{"formula": "clean Ir(111)", "case": "surface Ir atom (bonded to 9 Ir, and to Si of the adsorbate; 0.1 Å above the adsorbate-free surface's top heavy atom) beside reacted SiH3 (split into SiH (on Ir) and 2 × H (on Ir)), areal coverage of 0.98 per square nanometer", "xc": "r2SCAN on r2SCAN+rVV10 geometries", "remark": "other products may be lower", "ground-state QTAIM charge of Ir [e]": -0.52, "Bader charge of Ir with the core hole (hole charge included) [e]": -0.62}